DFT (r2SCAN) gives a Ga atom (bonded to 4 O; to 5 O without the defect; 2.24 Å from the defect) at an O vacancy holding one H (charge -1; as H on metal; the missing O was bonded to 1 In, 2 Ga and 1 Zn; nearest metals Ga at 2.0 Å, Zn at 2.0 Å, Ga at 2.2 Å, In at 2.4 Å and Zn at 3.3 Å) in amorphous-phase InGaZnO₄ (remark: not checked against measurements; a learned potential made the glass; it may ionize in a larger cell; metals trap two of the electrons, and in HSE06 such forms are almost never as stable as charge +1; without the cell's charged background, about 0.2 eV higher per unit of positive charge; with the core hole its sign may differ) an initial-state Ga 1s core-level binding energy shift relative to the Ga average in the defect-free film of 0.41 eV and an initial-state ΔBE(Ga 1s) vs. the same atom without the defect of 0.09 eV.